First-principles data

- Ag1 Cs1 La2 S4 [No. 63]: r²SCAN+rVV10 electron effective mass along the a axis 0.47 m₀, me*[010] 1.2 m₀, effective mass of electrons along the crystallographic c axis 3.0 m₀
- Ca1 Pd1 Zn3 [No. 63]: r²SCAN volume-normalized absorption cross section of a small nanosphere in water (400–700 nm) 25 μm²/μm³, volume-normalized absorption cross section of a small nanosphere in water (700–1350 nm) 2.7 μm²/μm³
- Cr1 Mn3 W2 [No. 166]: r²SCAN magnitude of the spin contribution to the chromium magnetic moment in the presence of SOC 1.54 μB, magnitude of the spin contribution to the manganese magnetic moment in the presence of SOC 2.19 μB, net spin magnetisation including spin-orbit coupling 4.98 μB per formula unit
- BaSrGaGe [Amm2]: r²SCAN electron occupation of the 5p subshell per barium atom 6.0, EF-referenced center of mass of the occupied Ba 5p partial DOS -13.77 eV, electron occupation of the 4s subshell per gallium atom 1.5, EF-referenced center of mass of the occupied Ga 4s partial DOS -5.69 eV, electron occupation of the 4p subshell per gallium atom 2.8, EF-referenced center of mass of the occupied Ga 4p partial DOS -1.52 eV
- Li1 O6 Sr2 Tc1 [No. 14]: r²SCAN calculated energy gap 1.44 eV
- As1 Ba2 I1 [No. 166]: r²SCAN+rVV10 shifted to the HSE06 gap RI (long-wavelength limit) 2.39, electronic dielectric constant 5.69, real refractive index (589 nm) 2.75, zero-frequency electronic birefringence Δn(0) 0.011, birefringence at 589 nm 0.022, direct absorption edge (α = 1 μm⁻¹) 1.83 eV
- Ba2 In1 O6 Pt1 [No. 225]: r²SCAN relative change in magnetic moment per unit volumetric strain, (dM/M)/(dV/V) 0.11, incompressibility K 153 GPa
- Ba2 Ca3 Sr4 [No. 12]: r²SCAN electron occupation of the 5p subshell per barium atom 6.0, EF-referenced center of mass of the occupied Ba 5p partial DOS -14.52 eV
- MgV2O2(BO3) [Pbam]: r²SCAN+U average Bader volume of Mg 4.6 Å3, average Bader volume of V 8.7 Å3, average Bader volume of B 1.5 Å3, average Bader volume of O 12.7 Å3
- F1 O1 Sc1 [No. 59]: r²SCAN+rVV10 energy spacing of the two uppermost valence bands 0.23 eV
- Fe3 Ni1 O24 P6 V2 [No. 1]: r²SCAN+U second-order elastic constant C24 -18.7 GPa, second-order elastic constant C25 -3.8 GPa, second-order elastic constant C26 -20.9 GPa, second-order elastic constant C34 -14.8 GPa, second-order elastic constant C35 -22.9 GPa, second-order elastic constant C36 -9.5 GPa
- Cl6 Cu2 Pt1 [No. 148]: r²SCAN + spin-orbit coupling spin-orbit-induced spin splitting in the valence band 0.00 meV, k-linear spin-splitting coefficient of the valence band 0.00 eV Å, spin splitting ΔCB 0.00 meV, conduction-band spin-splitting coefficient α 0.00 eV Å